Calculated properties

Within r2SCAN+rVV10, H2SeO4 in P212121 (-0.5% uniaxial strain along [010]) is found to have an effective mass of electrons of 0.61 m₀.

Within DFT (PBEsol), rhombohedral BaNi2N2O8 in R-3 is found to have an effective mass of electrons of 6.59 m₀.

tetragonal SrMg2N2 in P4mm was studied in DFT (PBEsol), where its effective mass of electrons equals 0.22 m₀.

Within DFT (PBEsol), rhombohedral In2Al3N5 in R3m is found to have an effective mass of electrons of 0.17 m₀.

tetragonal Ag2PbSnSe4 in I-4 (shear strain of +1.12% between the [110] and [001] directions) was studied in DFT (PBE) (remark: doubtful), where its effective mass of electrons equals 0.41 m₀.

SnSi5Ge6 in C2 (+3% uniaxial strain along [010], other dimensions held) was studied in DFT (PBEsol) (remark: doubtful), where its effective mass of electrons equals 0.26 m₀.

Within DFT (PBEsol), CsRbZrF6 in P-3m1 (+1.5% uniaxial strain along [1-100]) is found to have an effective mass of electrons of 3.02 m₀.

orthorhombic AlBAs2 in I2_12_12_1 (under uniaxial strain of -3% in the [001] direction) was studied in DFT (PBEsol), where its effective mass of electrons equals 0.35 m₀.

K2Sn2Se5 in C2/c (+2% biaxial strain in the (010) plane) was studied in DFT (PBEsol), where its effective mass of electrons equals 0.21 m₀.

Within PBE+D3(BJ), AgSbCl4 in C2/m (+3% biaxial strain in the (100) plane) (remark: doubtful) is found to have an effective mass of electrons of 0.81 m₀.

Within DFT (PBE), tetragonal KLaSn2O6 in P4/mmm is found to have an effective mass of electrons of 0.19 m₀.

antifluorite K2Se (biaxial ε∥ = +1.5%, (001) plane) was studied in DFT-LDA, where its effective mass of electrons equals 0.30 m₀.

orthorhombic Ba3ZrHf2O9 in Cmmm was studied in DFT (PBE), where its effective mass of electrons equals 0.50 m₀.

tetragonal CaCdF4 in P4/mmm was studied in DFT-LDA, where its effective mass of electrons equals 0.49 m₀.

Within DFT (PBEsol), a two-dimensional structure of ZrSSe (in-plane εxx = εyy = +2%) is found to have an effective mass of electrons of 0.47 m₀.

Within r2SCAN meta-GGA, MgInAlO4 in R3m is found to have an effective mass of electrons of 0.32 m₀.

Within MS2, a sheet of CdPbO2 (-2% biaxial strain in its plane) is found to have an effective mass of electrons of 0.81 m₀.

Within DFT-LDA, CdMg2ZnS3Se in Cm (+1.2% biaxial strain in the (001) plane) is found to have an effective mass of electrons of 0.17 m₀.

Within DFT (PBE), orthorhombic AlPb2NbO6 in Pmm2 (using the ScPb2NbO6 cell parameters) (remark: doubtful) is found to have an effective mass of electrons of 1.32 m₀.

monoclinic Mg5Sn2O7 in C2/m was studied in PBE+D3(BJ) (remark: doubtful), where its effective mass of electrons equals 0.42 m₀.

Ruddlesden-Popper Sr2ZrO4 (-4.5% biaxial (001) strain at constant perpendicular cell length) was studied in BLYP (remark: doubtful), where its effective mass of electrons equals 0.50 m₀.

Within GLLB-SC, GaP (biaxial ε∥ = -2%, (110) plane) is found to have an effective mass of electrons of 0.38 m₀. In experiments on unstrained GaP (F-43m), the electron mass is 0.35 m_e (298 K).

Within DFT (PBEsol), rhombohedral Pb2SnHfO6 in R3m (under uniaxial strain of -4.5% in the [11-20] direction) is found to have an effective mass of electrons of 0.34 m₀.

rhombohedral Mn2P2S3Se3 in R3 was studied in vdW-DF-cx, where its effective mass of electrons equals 1.71 m₀.

monoclinic LuYSi2O7 in C2/c was studied in DFT-LDA, where its effective mass of electrons equals 0.49 m₀.

tetragonal Mg6S3Se2Te in P4/mmm was studied in DFT (PBE), where its effective mass of electrons equals 0.32 m₀.

tetragonal PbSrSn2O6 in I-42m was studied in DFT (PBE), where its effective mass of electrons equals 0.43 m₀.

LiSe2O2Cl in Imm2 was studied in PBEsol+D3(BJ), where its effective mass of electrons equals 1.42 m₀.

tetragonal Li2IBr in P4/mmm was studied in LAK, where its effective mass of electrons equals 0.39 m₀.

Within DFT (PBEsol), Ti2N2O in Cmc21 is found to have an effective mass of electrons of 0.91 m₀.

orthorhombic WMo3Se8 in Imm2 (biaxial ε∥ = -0.8%, (010) plane) was studied in GFN1-xTB (tight binding) (remark: doubtful), where its effective mass of electrons equals 0.80 m₀.

Within DFT (PBEsol), hexagonal CdS (biaxial ε∥ = -2.4%, (11-20) plane) is found to have an effective mass of electrons of 0.12 m₀. In experiments on unstrained CdS (P63mc), the electron mass is 0.2 m_e (0 K).